- clean MgO(100) surface, etch step COF2(g) → COF (on 1 Mg and 1 O) + F (on 2 Mg), with the surface's Mg-O parted (COF2 breaking its C-F bond), simulation cell of 1.41 nm²: HSE06-D3(BJ)//r2SCAN+rVV10 (remark: the product is barely a minimum) computed band gap of the thin slab with adsorbed products, including surface states 4.78 eV
- the gas-phase dissociation BMe2(OPh) → BMe2 + OPh: PBE0-D3(BJ)//ωB97X-D3(BJ) (remark: not checked against measurements) ΔE_diss(0 K) 4.86 eV
- clean rutile SnO2(110) surface, etch step *OH + *OH → *O + H2O(g) (H2O forming from OH and a neighbouring OH; once the site has reacted with 2 HF), simulation cell of 1.29 nm²: HSE06-D3(BJ)//r2SCAN+rVV10 (remark: not checked against measurements; sensitive to the slab's thickness; the initial surface may have a lower form) ΔE for the reaction giving separated products 3.57 eV, energy of reaction to the adsorbed products, before desorption 1.53 eV
- AuAl2 [Fm-3m], Ge on Au's site: r2SCAN meta-GGA partial charge on germanium from Bader analysis -2.59 e, Ge magnetic moment 0 μ_B, relaxation volume 0.8 Å³, minimum Ge-Al distance 2.68 Å
- amorphous In-Ga-Zn oxide (In:Ga:Zn = 3:1:2), In atom (bonded to 5 O and 1 H; to 6 O without the defect; 2.18 Å from the defect) at interstitial H (charge -1; as H on metal; nearest metals Zn at 1.7 Å, In at 1.9 Å, In at 2.2 Å, In at 2.8 Å and In at 3.2 Å): LAK on r2SCAN geometries (remark: such values missed their lab check, which had only other elements; a learned potential made the glass; usually not the lowest form at this charge) ¹¹⁵In quadrupole coupling C_Q (eQV_zz/h) 293 MHz
- reactant-side complex (gas-phase ligand exchange, Ir(CH3)F5 + Al(CH3)3 → Ir(CH3)2F4 + Al(CH3)2F), total spin 3/2: ωB97M-V//ωB97X-D3(BJ) (remark: not checked against measurements; strong spin-orbit coupling is left out) 298 K enthalpy referenced to the isolated reactants -282.5 kJ/mol
- amorphous In-Ga-Zn oxide (In:Ga:Zn = 4:1:1), In atom (bonded to 5 O and 1 H; to 5 O without the defect; 1.95 Å from the defect) at an O vacancy with one H 2.6 Å away (charge -1; as H on metal; the missing O was bonded to 3 In and 1 Zn; the metals nearest to the vacant site are Ga at 1.7 Å, In at 1.7 Å, In at 2.5 Å, In at 2.9 Å and Zn at 3.2 Å): LAK on r2SCAN geometries (remark: such values missed their lab check, which had only other elements; a learned potential made the glass; metals trap two of the electrons, and in HSE06 such forms are almost never as stable as charge +1) ¹¹⁵In quadrupole coupling C_Q (eQV_zz/h) 191 MHz
- NH3* on dmbd-precovered Ru(10-15) (1.2 dmbd/nm²), 1.69 nm² cell, dmbd: 2,3-dimethylbutadiene: RPBE//rev-vdW-DF2 (remark: the same calculation in rev-vdW-DF2 missed its lab check on clean surfaces; the clean surface's cell may differ in width) adsorption energy penalty vs. the clean surface (positive = weaker binding) 0.15 eV
- α-aluminum oxide [R-3c], La–vacancy complex (La_Al–Va_O), charge +2, atom: Al with 5 O at 1.75 to 1.94 Å, 2.2 Å from the defect: r2SCAN ΔSCF (remark: such values missed their lab check, which had only other elements) Al 2p core-electron binding energy shift (ΔCEBE) relative to the pristine lattice 0.87 eV, Al 2p BE shift due to initial-state effects, relative to the perfect lattice 0.95 eV, final-state contribution to the Al 2p core-level shift relative to the perfect crystal -0.08 eV
- amorphous multicomponent oxide with In, Ga and Zn cations in a mole ratio of 1:3:2, O atom (bonded to 1 Ga and 3 Zn; to 1 Ga and 2 Zn without the defect; 2.89 Å from the defect) at an O vacancy (charge 0; the missing O was bonded to 1 In, 2 Ga and 1 Zn; nearest metals In at 1.6 Å, Ga at 2.0 Å, Zn at 2.1 Å, Ga at 2.2 Å and Zn at 3.6 Å): r2SCAN meta-GGA (remark: not checked against measurements; a learned potential made the glass; with the core hole its sign may differ) initial-state O 1s core-level binding energy shift relative to the O average in the defect-free film -0.05 eV, initial-state chemical shift of the O 1s XPS binding energy from the same atom's defect-free value 0.23 eV
- bare Pt(111), ordered monolayer of the phosphonic acid C10H6F17O3P (R-PO(OH)2 → RPO3H* + ½ H2, R = 1H,1H,2H,2H-perfluorodecyl): rev-vdW-DF2 (remark: this kind of calculation missed its lab check) packing density with the lowest energy per molecule among 2.5, 3 and 3.75 3.00 molecules/nm²
- tetragonal STO [I4/mcm], Rh-for-Ti substitution (Rh_Ti), total magnetic moment 3 μB for q = +2 and 2 μB for q = +1: r2SCAN meta-GGA (remark: depends on the cell's size; may include a distortion of the host itself; from an extrapolated curve; such values missed their lab check) Franck–Condon shift dFC in charge state +2, from the geometry of charge state +1 0.63 eV, Huang–Rhys factor on the q = +2 potential energy surface, starting from the q = +1 structure 13